Simulation summary

compound & space group & system & functional & remark & result \\
\hline
Cs2NaNbOF5 & I4mm & -0.5% uniaxial strain along [110] & r2SCAN & - & lattice constant a 6.302 Å; lattice constant c 8.741 Å; density 4.713 g/cm³; mean distance to the nearest neighbour 2.258 Å; shortest distance from O to its first shell of neighbours 1.776 Å; longest distance from O to its first shell of neighbours 1.776 Å \\
HgZnSeTe & Pmn2_1, no. 31 & +1% uniaxial strain along [100], other dimensions held & PET-OMAD-S (machine-learned potential) & - & energy relative to the unstrained cell 0.609 meV/atom; uniaxial stress, positive in tension 0.698 GPa \\
C20H16Br2 & P-1, no. 2 & at 3 GPa & r2SCAN+D3(BJ)+SOC & - & mean electron effective mass 1.21 electron masses \\
W6PtRh & P4/mmm, no. 123 & at 1.5 GPa & PBEsol & - & density of states within about 0.2 eV of the Fermi level 0.875 states/eV per atom \\
C8H14O4 & P1, no. 1 & - & MN12-SX & - & calculated smallest direct gap 6.904 eV \\
VPt2Se3Te3 & P31m, no. 157 & - & rev-vdW-DF2 & - & density of states within about 0.2 eV of the Fermi level 0.583 states/eV per atom; spin polarisation near the Fermi level 67.54 %; largest spin moment on one atom 1.392 μB \\
FePd2Ag & P4/mmm, no. 123 & - & SevenNet-0 (machine-learned potential) & doubtful: it relaxed to a cell whose proportions differ from the given one's by over 8% & formation energy -0.09 eV per atom \\
BaZnO2 (barium zinc oxide) & P3_121, no. 152 & - & PBEsol & - & calculated smallest direct gap 2.435 eV \\